{"compound": "rhombohedral Ba₃Pd₇Ga₂", "space_group": "R3̄m", "method": "r2SCAN", "computed band gap [eV]": 0.00}
{"compound": "Ca5AgIn4", "space_group": "P4/mmm", "method": "r2SCAN", "width of hyperbolic range [eV]": 0.00, "mean interband ε2 from 800 to 2500 nm": 20}
{"compound": "tetragonal Sr₂Ag₃InGe₄", "space_group": "P4̄m2", "method": "r2SCAN", "field gradient Vzz (Sr) [×10²¹ V/m²]": 2.57, "field gradient's asymmetry (Sr)": 0.47, "quadrupole coupling size (Sr) [MHz]": 19.0, "highest NQR line (Sr) [MHz]": 3.11, "field gradient Vzz (In) [×10²¹ V/m²]": -5.08, "field gradient's asymmetry (In)": 0.00}
{"compound": "monoclinic CaRuN₃", "space_group": "P2/m", "method": "r2SCAN", "interband ε2 (0.5 eV)": 58, "interband ε2 (0.75 eV)": 42, "interband ε2 (1 eV)": 31, "interband ε2 (1.25 eV)": 23, "interband ε2 (1.5 eV)": 22, "interband ε2 (2 eV)": 18}
{"compound": "monoclinic Li₃RaSb₂", "space_group": "C2/m", "method": "r2SCAN", "r2SCAN gap without the coupling [eV]": 0.30}
{"compound": "orthorhombic ScHfTi", "space_group": "Cmcm", "method": "r2SCAN", "unscreened plasma energy of free electrons [eV]": 2.77, "least unscreened plasma energy over polarisations [eV]": 2.42, "lowest plasmon [eV]": 8.73, "sunlight absorbed by an opaque piece [%]": 43, "daylight through a 10 nm film [%]": 20, "width of hyperbolic range [eV]": 0.00}
{"compound": "monoclinic CrNb₂S₆", "space_group": "C2/m", "method": "r2SCAN+rVV10", "volume [Å³ per atom]": 19.8}
{"compound": "tetragonal BaMg₂IrZn", "space_group": "P4/mmm", "method": "r2SCAN", "states at the Fermi level [per eV per atom]": 0.52}
{"compound": "monoclinic La₄Rh₂Pd₅", "space_group": "P2/m", "method": "r2SCAN", "states at the Fermi level [per eV per atom]": 0.34}
{"compound": "rhombohedral Cs₃PbCe₃Te₈", "space_group": "R3̄m", "method": "r2SCAN+rVV10", "magnetic moment [μB per atom]": 0.07}
{"compound": "NaTl2RuCl6", "space_group": "Fm-3m", "method": "r2SCAN+rVV10", "magnetisation [T]": 0.047}
{"compound": "orthorhombic NaBa₃O₂", "space_group": "Cmcm", "method": "r2SCAN+rVV10", "quadrupole coupling size (O) [MHz]": 0.744, "highest NQR line (O) [MHz]": 0.217}
{"compound": "monoclinic CsNaCeO₃", "space_group": "P2₁/m", "method": "r2SCAN", "formation energy [eV per atom]": -2.54}
{"compound": "trigonal U₂H₂BrCl₃", "space_group": "P3m1", "method": "r2SCAN+rVV10", "field gradient Vzz (Br) [×10²¹ V/m²]": 3.52, "field gradient's asymmetry (Br)": 0.20, "quadrupole coupling size (Br) [MHz]": 26.3, "highest NQR line (Br) [MHz]": 13.2}
{"compound": "monoclinic V₆Mn₂Al", "space_group": "C2/m", "method": "r2SCAN", "field gradient Vzz (Mn) [×10²¹ V/m²]": -2.85, "field gradient's asymmetry (Mn)": 0.66, "quadrupole coupling size (Mn) [MHz]": 22.7, "highest NQR line (Mn) [MHz]": 6.36, "field gradient Vzz (Al) [×10²¹ V/m²]": 1.20, "field gradient's asymmetry (Al)": 0.83}
{"compound": "orthorhombic Rb₂SrCuCl₅", "space_group": "Cmc2₁", "method": "r2SCAN+rVV10", "volume [Å³ per atom]": 28.5}
{"compound": "tetragonal Mg₆InSn", "space_group": "P4/mmm", "method": "r2SCAN", "nearest neighbours (Mg–In) [Å]": 3.15, "nearest neighbours (Mg–Mg) [Å]": 3.15, "nearest neighbours (Mg–Sn) [Å]": 3.15}
{"compound": "KSn2Se4", "space_group": "Cm", "method": "r2SCAN+rVV10", "band centre from the valence band top (filled shells, Se 4p) [eV]": -1.91}
{"compound": "CoIn2Sn", "space_group": "Cmcm", "method": "r2SCAN+SOC", "orbital moments (spins along a, Co) [μB]": 0.041, "orbital moments (spins along b, Co) [μB]": 0.031}
{"compound": "YNi2Si", "space_group": "Pnma", "method": "r2SCAN", "electrons per atom (filled shells, Y 4d)": 2.2, "band centre from the Fermi level (filled shells, Y 4d) [eV]": -2.78, "electrons per atom (filled shells, Ni 3d)": 8.9, "band centre from the Fermi level (filled shells, Ni 3d) [eV]": -2.14, "electrons per atom (filled shells, Si 3p)": 3.2, "band centre from the Fermi level (filled shells, Si 3p) [eV]": -3.73}
{"compound": "orthorhombic LaFe₂C₂", "space_group": "Fddd", "method": "r2SCAN", "field gradient Vzz (La) [×10²¹ V/m²]": -1.04, "field gradient's asymmetry (La)": 0.63, "quadrupole coupling size (La) [MHz]": 5.16, "highest NQR line (La) [MHz]": 1.06, "field gradient Vzz (Fe) [×10²¹ V/m²]": -2.50, "field gradient's asymmetry (Fe)": 0.66}
{"compound": "WMoCr4", "space_group": "F-43m", "method": "r2SCAN", "elastic constant (C11) [GPa]": 321, "elastic constant (C12) [GPa]": 266, "elastic constant (C44) [GPa]": 124}
{"compound": "tetragonal SrPdAgSb₂", "space_group": "I4̄m2", "method": "r2SCAN+rVV10", "formation energy [eV per atom]": -0.63}
{"compound": "tetragonal Ti₂TaNi₂Al₅", "space_group": "P4/mbm", "method": "r2SCAN", "mean interband ε2 from 800 to 2500 nm": 41}